DFT results

r2SCAN gives germanium-site cerium (site 3 of 5) in SiGe5N8 (Pm) (with 20% cerium) a calculated largest energy gap near the Fermi level of 1.651 eV and a calculated energy gap between occupied and unoccupied states of 1.651 eV. HSE03 gives a neutral Ga-on-Al antisite in In2GaAlP4 (R3m) (32-atom cell) a calculated largest energy gap near the Fermi level of 1.509 eV and a calculated energy gap between occupied and unoccupied states of 1.509 eV. When undoped Al0.25Ga0.25In0.5P (alloy, F-43m) is measured, the band gap is 2.25 eV (disordered alloy, at direct-indirect crossover composition). PBE+D3(BJ) gives neutral V_H (site 2 of 3) in CsLiH4SO5 (Cm) (24-atom host supercell) a calculated largest energy gap near the Fermi level of 4.242 eV and a calculated energy gap between occupied and unoccupied states of 0.291 eV. WC predicts that neutral Si_Ge (site 1 of 3) in ordered Ge1.5Si1.5N4 (Pm) (28-atom host supercell) has a calculated largest energy gap near the Fermi level of 3.457 eV and a calculated energy gap between occupied and unoccupied states of 3.457 eV. HSE06 predicts that Al3PAs2 (Imm2) has a calculated largest energy gap near the Fermi level of 2.116 eV and a calculated energy gap between occupied and unoccupied states of 2.116 eV. optB88-vdW predicts that ScCu2InO4 (P-3m1) (biaxially strained by -1% in the (0001) plane) has a calculated largest energy gap near the Fermi level of 0.882 eV and a calculated energy gap between occupied and unoccupied states of 0.882 eV. AM05 predicts that β-gallium(III) selenide (Cc) has a calculated largest energy gap near the Fermi level of 1.150 eV and a calculated energy gap between occupied and unoccupied states of 1.150 eV. Experimentally, it has a band gap of 1.98 eV (β, 300 K, indirect, optical absorption). mBJ predicts that MgZnO2 (P3m1) has a calculated largest energy gap near the Fermi level of 3.382 eV and a calculated energy gap between occupied and unoccupied states of 3.382 eV. In the lab, Mg0.5Zn0.5O (alloy) shows a band gap of 4.5 eV (film, metastable solid solution). HSE06 predicts that ordered GaTe0.25Se0.75 (P3m1) has a calculated largest energy gap near the Fermi level of 1.318 eV and a calculated energy gap between occupied and unoccupied states of 1.318 eV. HSE06@PBE predicts that neutral V_In in InGaO3 (R32) (40-atom host supercell) has a calculated largest energy gap near the Fermi level of 1.151 eV, a calculated energy gap between occupied and unoccupied states of 0.540 eV, a M_tot per cell of 3 μB and a maximum local spin moment of 0.309 μB. Experiment gives undoped InGaO3 (β-Ga2O3 type, C2/m) a band gap of 3.3 eV (approximate). PBE+D3 gives orthorhombic magnesium silicon nitride (Pna2_1) a calculated largest energy gap near the Fermi level of 4.064 eV and a calculated energy gap between occupied and unoccupied states of 4.064 eV. When it is measured, the band gap is 5.6 eV (X-ray emission and absorption). WC predicts that ScInAl2N4 (R-3m) has a calculated largest energy gap near the Fermi level of 1.454 eV and a calculated energy gap between occupied and unoccupied states of 1.454 eV.